Computed values

Crystal & Case & Method & Remark & BE(F 1s) relative to E$_{vac}$ of the surface prior to adsorption (single-line experimental calibration) [eV] \\
\hline
fluorinated ($\bar{1}$11) face of monoclinic-phase HfO$_2$ carrying 18.3 fluorine atoms per square nanometer & surface F atom (bonded to 3 Hf; 3.6 Å below the adsorbate-free surface's top heavy atom; one of 2 alike) beside intact adsorbed InMe3, areal coverage of 0.76 per square nanometer & HSE06 ΔSCF on r2SCAN+rVV10 geometries & its lab check passed, but had no case like this; the surface is metastable, as it has a lower form; partly dissociated, with a bond stretched by over 18%; at best metastable, as a reacted form is lower; a bond of the surface opens & 692.83 \\